DFT results

Hf12In3Al [P4/mmm]
functional: r²SCAN
product of resistivity and electron mean free path along the least favourable axis: 19.3 ×10⁻¹⁶ Ω m²

Sc2ZnSi [P2_1/m]
functional: r²SCAN
product of resistivity and electron mean free path along the least favourable axis: 21.5 ×10⁻¹⁶ Ω m²
charge-current spin polarization Pj: 19 %

AgZn8Ga2 [C2/m]
functional: r²SCAN
product of resistivity and electron mean free path along the least favourable axis: 17.1 ×10⁻¹⁶ Ω m²

PrNi5 [P6/mmm]
functional: r²SCAN
product of resistivity and electron mean free path along the least favourable axis: 13.1 ×10⁻¹⁶ Ω m²
charge-current spin polarization Pj: 6 %

Co4Al3Si [P4/mmm]
functional: r²SCAN
product of resistivity and electron mean free path along the least favourable axis: 14.4 ×10⁻¹⁶ Ω m²
charge-current spin polarization Pj: 33 %

Sc4Rh3Ge [Pmmm]
functional: r²SCAN
product of resistivity and electron mean free path along the least favourable axis: 17.9 ×10⁻¹⁶ Ω m²

Ba3Pd2Ga4 [P-6m2]
functional: r²SCAN
product of resistivity and electron mean free path along the least favourable axis: 96.0 ×10⁻¹⁶ Ω m²

IrPd2Al4 [Cmmm]
functional: r²SCAN
product of resistivity and electron mean free path along the least favourable axis: 18.4 ×10⁻¹⁶ Ω m²

Ti2Zn3Ga [Pmm2]
functional: r²SCAN
product of resistivity and electron mean free path along the least favourable axis: 27.7 ×10⁻¹⁶ Ω m²

Hf2Rh3Ga [P-3m1]
functional: r²SCAN
product of resistivity and electron mean free path along the least favourable axis: 14.4 ×10⁻¹⁶ Ω m²

LaPdZn3 [P63/mmc]
functional: r²SCAN
product of resistivity and electron mean free path along the least favourable axis: 19.2 ×10⁻¹⁶ Ω m²

ScRuH [Pmma]
functional: r²SCAN
product of resistivity and electron mean free path along the least favourable axis: 33.2 ×10⁻¹⁶ Ω m²

Zr4NiSi [P4/mcc]
functional: r²SCAN
product of resistivity and electron mean free path along the least favourable axis: 33.3 ×10⁻¹⁶ Ω m²

V4Fe3Ru [P4/mmm]
functional: r²SCAN
product of resistivity and electron mean free path along the least favourable axis: 9.80 ×10⁻¹⁶ Ω m²
charge-current spin polarization Pj: 27 %

PtSi2 [Pnnm]
functional: r²SCAN
product of resistivity and electron mean free path along the least favourable axis: 24.2 ×10⁻¹⁶ Ω m²

Y3ZnGa3 [C2/m]
functional: r²SCAN
product of resistivity and electron mean free path along the least favourable axis: 39.4 ×10⁻¹⁶ Ω m²
charge-current spin polarization Pj: 22 %